We ran HSE06 on r2SCAN geometries on an In atom (bonded to 6 O; 2.83 Å from the defect) at interstitial H (charge -1; as a hydroxyl; nearest metals Ga at 2.4 Å, Zn at 2.6 Å, In at 2.8 Å, Ga at 3.1 Å and Zn at 3.3 Å) in amorphous InGaZnO4 (remark: such values missed their lab check, which had only other elements; a learned potential made the glass; metals trap two of the electrons, and in HSE06 such forms are almost never as stable as charge +1; includes a lasting rearrangement of the glass) and found that its indium-115 quadrupolar coupling C_Q is -309 MHz.